Simulation summary

## α-cristobalite SiO2(101) slab bearing 4.9 single silanols (≡Si-OH) per square nanometer of surface, band of the torsion of OH bonded to Si (mixed with the bend of OH bonded to Hf; the higher in wavenumber of 2 such; one mode per cell) at the reacting site before the step O-Hf(C5H5)(OH)2* + H2O → O-Hf(OH)3* + CpH (earlier: HfCp(NMe2)3 binds at O-H and loses NMe2 as HNMe2, then H2O replaces the grafted group's NMe2 with OH, releasing HNMe2 (twice)), simulation cell of 1.6 nm²
r2SCAN+rVV10 results
contribution of the assigned motion to the band: 63 %

## bare Ir(111), band of the scissor of CH2 bonded to C and Ir (one mode per cell) at the reacting site after the step ZnEt2 → ZnEt* + Et*, 1.0 nm² cell
r2SCAN+rVV10 results
remark: noisy force constants; the product may have lower forms
contribution of the assigned motion to the band: 74 %